compound & space group & method & remark & result \\
\hline
Sb$_2$Se$_2$S & R3m & rev-vdW-DF2 & - & density 5.50 g/cm³; energy above competing phases 23 meV/atom \\
Cu17Sn2 & R-3m & r2SCAN+rVV10 & - & bulk modulus 137 GPa \\
CoRu3Sn & Cm & r²SCAN & - & volume 14.4 Å³ per atom \\
Mn$_6$Ni$_{16}$As$_7$(111) slab & Fm$\bar{3}$m & r²SCAN & - & surface energy 1.36 J/m² \\
CsFeAs(001) slab & P4/nmm & r2SCAN+rVV10 & - & surface energy 0.14 J/m² \\
Ga$_3$O$_3$N & R$\bar{3}$m & HSE & - & formation energy -1.50 eV per atom \\
Ag$_3$Sn$_2$Ge$_3$P$_6$ & I$\bar{4}$3m & HSE06 with spin-orbit coupling & - & theoretical band gap 0.49 eV \\
Sr24YIr7O48 & P-1 & r²SCAN & the magnetic order is undecided & magnetic moment 0.05 μB per atom \\